DFT results

MgCd3Se2Te2 (P3m1) | PET-MAD-S 1.6+D3(BJ) (machine-learned potential) | VRH shear modulus G 11.58 GPa | E_Hill 31.87 GPa | elastic stiffness constant C11 60.44 GPa | elastic stiffness constant C12 35.80 GPa | elastic stiffness constant C13 30.68 GPa | elastic stiffness constant C33 70.05 GPa
MnZnF₄ (P1̄) | PBEsol (remark: not the ground state) | VRH shear modulus G 27.57 GPa | E_Hill 75.13 GPa | largest local magnetic moment (spin contribution) 4.327 Bohr magnetons | isotropic Poisson ratio (VRH) 0.363 | vL (polycrystal) 5.327 km s⁻¹ | polycrystalline transverse sound velocity 2.473 km s⁻¹
BaCoRhP₂ (I4̄m2) | PET-OMat-S (machine-learned potential) | VRH shear modulus G 31.51 GPa | E_Hill 82.62 GPa | elastic stiffness constant C11 129.0 GPa | elastic stiffness constant C12 29.62 GPa | elastic stiffness constant C13 62.73 GPa | elastic stiffness constant C33 88.64 GPa
ZrGeO₄ (Cmmm) | rigid-ion Morse (force field) | VRH shear modulus G 135.3 GPa | E_Hill 348.6 GPa | isotropic Poisson ratio (VRH) 0.288 | vL (polycrystal) 8.932 km s⁻¹ | polycrystalline transverse sound velocity 4.870 km s⁻¹ | Debye temperature derived from elastic moduli 725.9 K
Ba₂ZnO₂Cl₂ (C2/m) | SevenNet-l3i5 (machine-learned potential) | VRH shear modulus G 13.97 GPa | E_Hill 36.89 GPa | isotropic Poisson ratio (VRH) 0.320 | vL (polycrystal) 3.521 km s⁻¹ | polycrystalline transverse sound velocity 1.810 km s⁻¹ | Debye temperature derived from elastic moduli 207.4 K
Pb₂YNbO₆ (C2/m) | MACE-MPA-0 (machine-learned potential) | VRH shear modulus G 52.35 GPa | E_Hill 138.5 GPa | isotropic Poisson ratio (VRH) 0.323 | vL (polycrystal) 5.090 km s⁻¹ | polycrystalline transverse sound velocity 2.602 km s⁻¹ | Debye temperature derived from elastic moduli 352.9 K
HfRu₄Ge₃ (Pmmm) | PET-MAD-S 1.6 (machine-learned potential) | VRH shear modulus G 107.6 GPa | E_Hill 273.7 GPa | isotropic Poisson ratio (VRH) 0.272 | vL (polycrystal) 5.465 km s⁻¹ | polycrystalline transverse sound velocity 3.061 km s⁻¹ | Debye temperature derived from elastic moduli 416.3 K
Hg₃STe₂ (P3m1) | r2SCAN | VRH shear modulus G 12.06 GPa | E_Hill 33.10 GPa | elastic stiffness constant C11 59.02 GPa | elastic stiffness constant C12 38.34 GPa | elastic stiffness constant C13 29.81 GPa | elastic stiffness constant C33 76.56 GPa